Computed values

Calculations on cubic perovskite SrNbO$_3$ (space group Pm$\bar{3}$m) with r²SCAN yield a G of 90 GPa and a modulus of elasticity of 234 GPa.

Calculations on FeGa$_2$S$_4$ (space group P$\bar{3}$m1) with vdW-DF-cx yield a formation energy from the elements of -0.62 eV atom⁻¹.

With r²SCAN, we obtain for Ti$_{16}$PtSi$_{31}$ (space group C2) a K$_0$ of 149 GPa.

With r2SCAN+rVV10, we obtain for the (100) face of BaRhZn$_3$ (space group Imma) a specific surface energy of 1.06 J m-2.